Simulation summary

According to HSE06 hybrid DFT, Sn-doped wurtzite ZnO with Sn on 4.17% of cation sites and charge-compensating vacancies on 4.17% of cation sites (zero stress, one Zn<sub>44</sub>Sn<sub>2</sub>O<sub>48</sub> special quasirandom structure (SQS), single-domain) (remark: not checked against measurements) has a piezoelectric constant e33 of 1.78 C/m², a piezoelectric constant e31 of -0.35 C/m², a piezoelectric constant e15 of -0.39 C/m² and a piezoelectric constant e31,f of a clamped film of -1.40 C/m².